formula, symmetry, functional, average Bader charge of Sc [e], average Bader charge of Rh [e], average Bader charge of Cu [e], average Bader charge of Zn [e]
cubic ScRhCuZn, F-43m, r2SCAN, 1.57, -1.22, -0.44, 0.09